At the r2SCAN level, a Nb_Mo center (site 2 of 4) in tetragonal Mo5W3 (P4mm, No. 99) (substitution level 1/20) shows a ΔE_sub of -0.33 eV. According to r2SCAN, K substituting for Ca in scheelite-type CaMoO4 (I41/a) (1 in 4) has a ΔE_sub of 5.95 eV. At the mBEEF level, Rh substituting for W in WP2 (Cmc21) (1 in 12) (remark: doubtful: it includes the strain energy of another functional's geometry) shows a ΔE_sub of 0.56 eV. According to r2SCAN, a Lu_Sc center (12-fold site) in hexagonal As2MoSc6 (P-62m, No. 189) (substitution level 1/18) has a ΔE_sub of 0.36 eV. According to r2SCAN, a La_Sr center in orthorhombic Cu3PdSn4Sr2 (C222, No. 21) (substitution level 1/6) has a ΔE_sub of -0.68 eV. According to LDA, Ag substituting for Pb (5-fold site) in Pb3CdS4 (Imm2) (1 in 9) has a ΔE_sub of 1.33 eV. According to HSE06, a Sc_Zr center in monoclinic Te4TiZr (P2/m, No. 10) (substitution level 1/4) (remark: doubtful: it includes the strain energy of another functional's geometry) has a ΔE_sub of -0.41 eV. According to r2SCAN, an I_Se center in tetragonal GeHgK2Se4 (I-42m, No. 121) (substitution level 1/16) has a ΔE_sub of 0.62 eV. At the rVV10 level, a W_Nb center (site 3 of 3) in 4H-NbSe2 (P-6m2, No. 187) (substitution level 1/12) shows a ΔE_sub of 1.12 eV. According to vdW-DF-cx, a Ge_In center in cubic In2NY6 (Fm-3m, No. 225) (substitution level 1/8) (remark: doubtful: it includes the strain energy of another functional's geometry) has a ΔE_sub of -0.13 eV. According to r2SCAN, a Bi_Te center in orthorhombic GeRhTe (Pbca, No. 61) (substitution level 1/8) has a ΔE_sub of 1.05 eV. At the PBEsol level, a Cr_Pt center in L10 NiPt (substitution level 1/16) (remark: doubtful) shows a ΔE_sub of -0.10 eV. At the r2SCAN level, Hf substituting for Zr in Zr2Pd9Cu (P4/mmm) (1 in 4) shows a ΔE_sub of -0.11 eV. According to SevenNet-0 (machine-learned potential), an In_Sb center (site 2 of 2) in rhombohedral GeSb2Te4 (R3m, No. 160) (substitution level 1/8) (remark: doubtful: it includes the strain energy of another functional's geometry) has a ΔE_sub of -0.36 eV. According to HSE06, Ag substituting for Na (site 1 of 2) in Na2LiTlCl6 (R3) (1 in 6) has a ΔE_sub of 2.70 eV. At the PBEsol level, a Ge_C center in hexagonal CCo3CuLa (P6/mmm, No. 191) (substitution level 1/6) shows a ΔE_sub of 1.77 eV. According to TM, a Pb_Ti center (site 2 of 2) in tetragonal HfN4Ti2Zr (P4mm, No. 99) (substitution level 1/8) (remark: doubtful: it includes the strain energy of another functional's geometry) has a ΔE_sub of 7.32 eV. According to AM05, a Pt_Pd center (site 2 of 3) in orthorhombic Ba2Bi3Pd4Sb (C222, No. 21) (substitution level 1/12) (remark: doubtful: it includes the strain energy of another functional's geometry) has a ΔE_sub of 0.23 eV. According to PET-OMat-S (machine-learned potential), Re substituting for Mn in MnAgIn2Te4 (I-42m) (1 in 4) has a ΔE_sub of 2.86 eV. At the MACE-MPA-0 (machine-learned potential) level, a Zn_Ti center in geikielite (MgO3Ti) (substitution level 1/8) shows a ΔE_sub of 8.27 eV. According to optB88-vdW, a Se_S center (site 8 of 8) in triclinic HfS8TiZr2 (P1, No. 1) (substitution level 1/16) (remark: doubtful: it includes the strain energy of another functional's geometry) has a ΔE_sub of 0.66 eV. According to LDA, Sn substituting for Bi in NaBiZr2O6 (R3) (1 in 4) (remark: doubtful: it includes the strain energy of another functional's geometry) has a ΔE_sub of 0.35 eV. At the PBEsol level, a Se_S center (3-fold site) in rhombohedral Mo3S4 (R-3, No. 148) (substitution level 1/16) shows a ΔE_sub of 0.29 eV. At the HSE06 level, a Sb_Si center in stannite Cu2HgSiTe4 (I-42m, No. 121) (substitution level 1/5) (remark: doubtful) shows a ΔE_sub of 0.94 eV.